amorphous InGaZnO$_{4}$ quenched at 270 K/ps, Ga atom (neighbours O at 1.88, 1.94, 2.02 and 2.05 Å; H at 1.59 Å; nearest metal Ga at 3.02 Å; 1.59 Å from the defect) at an O vacancy holding one H (charge -1; as H on metal; the missing O was bonded to 2 In and 2 Ga; nearest metals Ga at 1.8 Å, Ga at 2.3 Å, In at 2.5 Å, Zn at 3.4 Å and In at 3.5 Å); r2SCAN ΔSCF (remark: not checked against measurements; a learned potential made the glass; the structure isn't a minimum in HSE06; it may ionize in a larger cell; metals trap two of the electrons, and in HSE06 such forms are almost never as stable as charge +1; includes a lasting rearrangement of the glass; without the cell's charged background, about 0.2 eV higher per unit of positive charge); core-electron binding energy shift ΔCEBE of Ga 2p from the Ga mean in the defect-free film -0.14 eV